Simulation summary

Within ωB97X-D3(BJ), the TS for gas-phase activation of H₂O by Mo(CH₂CHCHCH₂)₂ via oxidative addition to form MoH(CH₂CHCHCH₂)₂(OH) (on the triplet potential energy surface) is found to have a breaking oxygen–hydrogen bond distance of 1.66 Å, a MBO of the breaking O–H bond of 0.26, a forming Mo–O bond length of 2.09 Å, a forming-bond Mo-O Mayer BO of 0.63, a forming Mo–H bond length of 1.81 Å and a forming-bond Mo-H Mayer BO of 0.58.